Pm3̄m LaSn₃ (110) on a P2₁3 ZrOS (110) substrate; r2SCAN+rVV10 with HSE06 band edges (remark: this method failed a lab check: a barrier's change between two metals on one substrate); electron barrier height 0.536 eV; hole barrier height 2.95 eV
BCoMo (Pnma, orthorhombic); r²SCAN; D_calc 9.11 g/cm³; energy relative to competing phases 5 meV/atom; atomization energy per atom 5.90 eV per atom; electronic density of states at the Fermi level N(EF) 0.26 per eV per atom
R3̄m TlBiS₂ (0001)/Pnma BiF₃ (101) heterostructure; r2SCAN+rVV10 with HSE06 band edges; valence-band edge of the film above that of the substrate 4.38 eV
Fm-3m PbS(110) on R-3m RbErS2(10-14); r2SCAN+rVV10; W_sep 0.491 J/m2; shortest distance across the interface 2.87 Å; interface dipole 0.524 eV
P6₃/mmc Hf (0001)/Cm AlGa₃N₄ (010) [wurtzite (11-20)] interface; r2SCAN+rVV10 (remark: this method failed a lab check: work of separation); W_sep 3.15 J/m2
P4/nmm CuMnAs (001)/Pm3̄m NbO (100) interface; r2SCAN+rVV10; W_sep 3.29 J/m2; shortest distance across the interface 2.33 Å; work function difference (film minus the substrate) 1.31 eV
vertical MgCl₂/HfNCl heterostructure of monolayers; HSE06 with r2SCAN's spin-orbit shift; calculated energy gap of the bottom layer 3.37 eV; calculated energy gap of the top layer 7.44 eV
I4̄2m Cu₂HgSiTe₄ (001)/P6₃/mmc MoTe₂ (0001) heterostructure; r2SCAN+rVV10 with HSE06 band edges; valence-band edge of the film above that of the substrate 0.716 eV; conduction-band edge of the film above that of the substrate 0.201 eV
Pnma GaO₂H (100)/Fm3̄m Mg₂Si (111) heterostructure; r2SCAN+rVV10 with HSE06 band edges; valence-band edge of the film above that of the substrate -5.47 eV; conduction-band edge of the film above that of the substrate -0.482 eV
P-43m Cu3NbSe4(110) on Fm-3m ThO2(110); r2SCAN+rVV10 with HSE06 band edges; valence-band edge of the film above that of the substrate 1.76 eV; conduction-band edge of the film above that of the substrate -2.12 eV
P6₃mc CdBr₂ (0001) [4H polytype]/R3̄m Ge₄As₂Te₇ (0001) interface; r2SCAN+rVV10; W_sep 0.242 J/m2; shortest distance across the interface 4.00 Å; interface dipole -0.0494 eV
Ir(001) on Li3PO4(110) (lithiophosphate structure); r2SCAN+rVV10; interlayer distance at the interface 2.23 Å